Calculated properties

At the DFT-HSE06 level, La₂Ni (110) (C2/m, no. 12) (10.5 Å slab) (remark: doubtful: it includes the strain energy of another functional's geometry) shows a γ_surf of 0.7 J m⁻².

According to DFT-HSE06, Ba₉Ga₄ (001) (I4/m, no. 87) (8.4 Å slab) (remark: doubtful: it includes the strain energy of another functional's geometry) has a γ_surf of 0.4 J m⁻².

According to MACE-MPA-0 (machine-learned potential), the (110) surface of Nb4Ru5Zn (P4/mmm) (4.4 Å film) has a γ_surf of 1.8 J m⁻².

At the DFT-PBEsol level, the (110) surface of IrRhIn2 (Fm-3m) (6.8 Å film) shows a γ_surf of 1.3 J m⁻².

According to DFT-HSE06, SrAuIn (100) (Pnma, no. 62) (7.7 Å slab) (remark: doubtful: it includes the strain energy of another functional's geometry) has a γ_surf of 0.8 J m⁻².

At the HSE12s level, the (010) surface of Ba2Ir2BGe2 (C2/m) (10.7 Å film) (remark: doubtful: it includes the strain energy of another functional's geometry) shows a γ_surf of 1.1 J m⁻².

According to HISS, the (010) surface of Cs2Cd2SPo2 (C2/m) (9.4 Å film) (remark: doubtful: it includes the strain energy of another functional's geometry) has a γ_surf of 0.3 J m⁻².

According to vdW-DF2, the (11-20) surface of CuGeAsSe (R3m) (3.9 Å film) (remark: doubtful: it includes the strain energy of another functional's geometry) has a γ_surf of 0.4 J m⁻².

At the MACE-MPA-0 (machine-learned potential) level, HfZr₂MoC₄ (112̄0) (R3m, no. 160) (4.8 Å slab) shows a γ_surf of 3.0 J m⁻².

At the DFT-HSE06 level, Ag₂GeTe₃ (010) (Cmc2₁, no. 36) (3.8 Å slab) shows a γ_surf of 0.2 J m⁻².

At the DFT-r2SCAN level, ZrAgAl (112̄0) (P6̄m2, no. 187) (9.0 Å slab) shows a γ_surf of 1.7 J m⁻².

At the HSEsol level, V₂W₇ (101̄0) (P3̄m1, no. 164) (15.2 Å slab) (remark: doubtful: it includes the strain energy of another functional's geometry) shows a γ_surf of 4.0 J m⁻².

At the MACE-MPA-0 (machine-learned potential) level, Rb₂VCl₃F (100) (Immm, no. 71) (10.5 Å slab) (remark: not the ground state) shows a γ_surf of 0.2 J m⁻².

According to SCAN+rVV10, TiPdSi (001) (Pnma, no. 62) (14.7 Å slab) (remark: doubtful: it includes the strain energy of another functional's geometry) has a γ_surf of 2.7 J m⁻².

At the PET-MAD-S 1.6 (machine-learned potential) level, rock salt LiI (110) (10.5 Å slab) shows a γ_surf of 0.2 J m⁻².

At the PET-MAD-S 1.6 (machine-learned potential) level, NbMo₂ (101̄0) (P3̄m1, no. 164) (7.8 Å slab) shows a γ_surf of 3.0 J m⁻².